Simulation summary

With r2SCAN+rVV10, we obtain for Er:Hf0.5Zr0.5O2 in the antipolar Pbca phase, 6.25 cation% Er, with compensating V_O on 1.56% of O sites (in-plane lattice fixed to the polar phase's (001) plane at -2% biaxial strain, most stable orientation of this phase, one Hf15Zr15Er2O63 special quasirandom structure) an effective coordination number (ECN) of Er of 6.4, a mean bond length around Er of 2.247 Å, an effective coordination number (ECN) of Hf of 6.8, a mean bond length around Hf of 2.132 Å, an effective coordination number (ECN) of Zr of 6.7 and a mean bond length around Zr of 2.145 Å.
With r2SCAN+rVV10, we obtain for erbium-doped HfO2 in the polar Pca2_1 phase, Er on 6.25% of cation sites with compensating V_O on 1.56% of O sites (in-plane lattice fixed to the polar phase's (111) plane at 0% biaxial strain, most stable orientation of this phase, one Hf30Er2O63 special quasirandom structure) an effective coordination number (ECN) of Er of 6.4, a mean bond length around Er of 2.245 Å, an effective coordination number (ECN) of Hf of 6.7, a mean bond length around Hf of 2.129 Å, an effective coordination number (ECN) of O of 3.4 and a mean bond length around O of 2.133 Å.